K₂MgHfSe₄ (P2/m, monoclinic) was studied in r²SCAN+rVV10 shifted to the HSE06 gap, where its b-axis refractive index at 589 nm equals 2.50, its 589 nm refractive index for polarization 29° off the c-axis equals 2.46 and its index of refraction at 12° to the a-axis for a wavelength of 589 nm equals 2.73.
Within r²SCAN+U+rVV10 shifted to the HSE06 gap, NiAl₂Br₈ (C2/c, monoclinic) is found to have a refractive index at 589 nm normal to the bc plane of 1.87, a b-axis refractive index at 589 nm of 1.90 and a refractive index n in the crystallographic c direction at λ = 589 nm of 1.93.
Within r²SCAN+U shifted to the HSE06 gap, K₂PbCoO₄ (I4̄, tetragonal) is found to have an index of refraction at 589 nm for light polarized perpendicular to the c-axis of 2.51 and a refractive index n in the crystallographic c direction at λ = 589 nm of 2.09.
Within r²SCAN+U+rVV10 shifted to the HSE06 gap, Sr₃VBr₈ (C222, orthorhombic) is found to have a refractive index along the a axis at 589 nm of 1.72, a b-axis refractive index at 589 nm of 1.73 and a refractive index n in the crystallographic c direction at λ = 589 nm of 1.74.
Within r²SCAN+rVV10 shifted to the HSE06 gap, KCuTeBr₆ (C2, monoclinic) is found to have a refractive index n for 589 nm light polarised normal to (001) of 2.34, a b-axis refractive index at 589 nm of 2.79 and a refractive index along the a axis at 589 nm of 2.91.
K2Os(NO)(NO2)2Cl3 (P21/m) was studied in r²SCAN shifted to the HSE06 gap, where its index of refraction at 5° to the a-axis for a wavelength of 589 nm equals 1.78, its b-axis refractive index at 589 nm equals 1.81 and its refractive index at 589 nm nearly normal to the ab plane equals 2.21.
TlYFeCl₆ (C2, monoclinic) was studied in r²SCAN+U+rVV10 shifted to the HSE06 gap, where its index of refraction at 41° to the a-axis for a wavelength of 589 nm equals 1.84, its b-axis refractive index at 589 nm equals 1.85 and its 589 nm refractive index for polarization 41° off the c-axis equals 1.86.
Within r²SCAN shifted to the HSE06 gap, NaTi₂O₂(AsO₄) (C2/c, monoclinic) is found to have an index of refraction at 23° to the a-axis for a wavelength of 589 nm of 1.95, a b-axis refractive index at 589 nm of 1.96 and a 589 nm refractive index for polarization 41° off the c-axis of 2.14.
K₂Y₂US₆ (C2/m, monoclinic) was studied in r²SCAN+rVV10 shifted to the HSE06 gap, where its refractive index n for 589 nm light polarised normal to (001) equals 2.01, its index of refraction at 5° to the a-axis for a wavelength of 589 nm equals 2.19 and its index of refraction at 5° to the b-axis for a wavelength of 589 nm equals 2.19.
Within r²SCAN shifted to the HSE06 gap, V₂CoRhGe₂ (Pm, monoclinic) is found to have a b-axis refractive index at 589 nm of 7.39, an index of refraction at 12° to the a-axis for a wavelength of 589 nm of 7.49 and a 589 nm refractive index for polarization 22° off the c-axis of 7.86.
Within r²SCAN shifted to the HSE06 gap, Na₂Mn(NH₂)₄ (P2₁/c, monoclinic) is found to have an index of refraction at 7° to the a-axis for a wavelength of 589 nm of 1.67, a b-axis refractive index at 589 nm of 1.69 and a refractive index at 589 nm nearly normal to the ab plane of 1.72.
C₁₂H₁₀Cl₂N₂Zn (P1̄, triclinic) was studied in r²SCAN+rVV10 shifted to the HSE06 gap, where its index of refraction at 30° to the a-axis for a wavelength of 589 nm equals 1.64, its index of refraction at 37° to the b-axis for a wavelength of 589 nm equals 1.94 and its 589 nm refractive index for polarization 48° off the c-axis equals 2.47.
ordered TlIn₀.₅Ga₀.₅Te₂ (I4̄2m, tetragonal) was studied in r²SCAN+rVV10 shifted to the HSE06 gap, where its index of refraction at 589 nm for light polarized perpendicular to the c-axis equals 4.06 and its refractive index n in the crystallographic c direction at λ = 589 nm equals 4.45.
Within r²SCAN+rVV10 shifted to the HSE06 gap, Na₂BiInSe₄ (P2/m, monoclinic) is found to have a refractive index at 589 nm nearly normal to the ab plane of 3.07, a b-axis refractive index at 589 nm of 3.46 and an index of refraction at 4° to the a-axis for a wavelength of 589 nm of 3.55.
Within r²SCAN+U shifted to the HSE06 gap, Ti3V2O9 (C2/c) is found to have a refractive index n in the crystallographic c direction at λ = 589 nm of 2.57, a b-axis refractive index at 589 nm of 2.61 and a refractive index at 589 nm normal to the bc plane of 2.63.
Within r²SCAN shifted to the HSE06 gap, K₂SnTeO₆ (R3, rhombohedral) is found to have an index of refraction at 589 nm for light polarized perpendicular to the c-axis of 1.77 and a refractive index n in the crystallographic c direction at λ = 589 nm of 1.74.
Within r²SCAN shifted to the HSE06 gap, CrAsSe (Pca21) is found to have a refractive index along the a axis at 589 nm of 4.85, a b-axis refractive index at 589 nm of 4.98 and a refractive index n in the crystallographic c direction at λ = 589 nm of 4.77.
Within r²SCAN shifted to the HSE06 gap, Sr₆ZnRu₂O₁₂ (C2/m, monoclinic) is found to have a refractive index n for 589 nm light polarised normal to (001) of 2.33, a b-axis refractive index at 589 nm of 2.58 and a refractive index along the a axis at 589 nm of 2.60.
C₉H₉FN₂O (P1̄, triclinic) was studied in r²SCAN+rVV10 shifted to the HSE06 gap, where its 589 nm refractive index for polarization 49° off the c-axis equals 1.51, its index of refraction at 13° to the a-axis for a wavelength of 589 nm equals 1.83 and its index of refraction at 40° to the b-axis for a wavelength of 589 nm equals 2.25.
Within r²SCAN shifted to the HSE06 gap with spin–orbit coupling, BaPoTeO₆ (P312, trigonal) is found to have an index of refraction at 589 nm for light polarized perpendicular to the c-axis of 2.16 and a refractive index n in the crystallographic c direction at λ = 589 nm of 1.99.
Ba₂TiSe₅ (P2₁/c, monoclinic) was studied in r²SCAN+rVV10 shifted to the HSE06 gap, where its refractive index n for 589 nm light polarised normal to (001) equals 2.80, its b-axis refractive index at 589 nm equals 3.36 and its refractive index along the a axis at 589 nm equals 3.39.
C₆H₈CdClO₃P (C2/c, monoclinic) was studied in r²SCAN+rVV10 shifted to the HSE06 gap, where its 589 nm refractive index for polarization 9° off the c-axis equals 1.69, its b-axis refractive index at 589 nm equals 1.83 and its 589 nm index of refraction with vibration direction approximately normal to (100) equals 1.89.
C12H14Br2CdN2 (P21/c) was studied in r²SCAN+rVV10 shifted to the HSE06 gap, where its index of refraction at 27° to the a-axis for a wavelength of 589 nm equals 1.66, its b-axis refractive index at 589 nm equals 1.89 and its 589 nm refractive index for polarization 25° off the c-axis equals 1.93.
KCrSn₂Br₈ (P1̄, triclinic) was studied in r²SCAN+U+rVV10 shifted to the HSE06 gap, where its index of refraction at 39° to the b-axis for a wavelength of 589 nm equals 2.20, its 589 nm refractive index for polarization 18° off the c-axis equals 2.25 and its index of refraction at 51° to the b-axis for a wavelength of 589 nm equals 2.32.
Within r²SCAN shifted to the HSE06 gap, Bi₂CdZrO₆ (R3, rhombohedral) is found to have an index of refraction at 589 nm for light polarized perpendicular to the c-axis of 2.38 and a refractive index n in the crystallographic c direction at λ = 589 nm of 2.30.
Within r²SCAN+rVV10 shifted to the HSE06 gap, InPaI6 (C2/m) is found to have a b-axis refractive index at 589 nm of 2.39, a 589 nm refractive index for polarization 12° off the c-axis of 2.88 and an index of refraction at 28° to the a-axis for a wavelength of 589 nm of 3.12.
TaTe₄I (P1̄, triclinic) was studied in r²SCAN+rVV10 shifted to the HSE06 gap, where its refractive index along the a axis at 589 nm equals 2.11, its index of refraction at 24° to the b-axis for a wavelength of 589 nm equals 3.63 and its 589 nm refractive index for polarization 50° off the c-axis equals 4.67.
BiBO₃ (Pna2₁, orthorhombic) was studied in r²SCAN shifted to the HSE06 gap, where its refractive index along the a axis at 589 nm equals 2.09, its b-axis refractive index at 589 nm equals 2.16 and its refractive index n in the crystallographic c direction at λ = 589 nm equals 2.18.
Rb₂(OH)I (P2₁/m, monoclinic) was studied in r²SCAN+rVV10 shifted to the HSE06 gap, where its b-axis refractive index at 589 nm equals 1.68, its index of refraction at 34° to the a-axis for a wavelength of 589 nm equals 1.69 and its 589 nm refractive index for polarization 15° off the c-axis equals 1.69.
Within r²SCAN shifted to the HSE06 gap with spin–orbit coupling, BiCdS2Br (C2/m) is found to have a 589 nm refractive index for polarization 38° off the c-axis of 2.89, an index of refraction at 39° to the a-axis for a wavelength of 589 nm of 3.27 and a b-axis refractive index at 589 nm of 3.44.
AgBiFe₂O₆(O₂) (P1, triclinic) was studied in r²SCAN+U shifted to the HSE06 gap, where its 589 nm refractive index for polarization 30° off the c-axis equals 2.37, its index of refraction at 43° to the a-axis for a wavelength of 589 nm equals 2.85 and its index of refraction at 26° to the b-axis for a wavelength of 589 nm equals 3.07.
Within r²SCAN+rVV10 shifted to the HSE06 gap, BaAgScTe₃ (P2₁/m, monoclinic) is found to have an index of refraction at 28° to the a-axis for a wavelength of 589 nm of 3.27, a b-axis refractive index at 589 nm of 3.56 and a 589 nm refractive index for polarization 45° off the c-axis of 3.78.